compound	space group	theory	result
BaAlF6	R-3m	r²SCAN	interband ε2 at 3 eV 0.42; interband ε2 at 5 eV 0.00
RhZn5	P-62m	r²SCAN	interband ε2 at 3 eV 17; interband ε2 at 5 eV 6.4
BaAuIn	P-62m	r²SCAN	interband ε2 at 0.5 eV 59; interband ε2 at 0.75 eV 47; interband ε2 at 1 eV 29; interband ε2 at 1.25 eV 25; interband ε2 at 1.5 eV 23; interband ε2 at 2 eV 13
ordered BaPd2Sn1.5Ge0.5	P-4m2	r²SCAN	interband ε2 at 0.5 eV 53; interband ε2 at 0.75 eV 62; interband ε2 at 1 eV 36; interband ε2 at 1.25 eV 25; interband ε2 at 1.5 eV 19; interband ε2 at 2 eV 9.6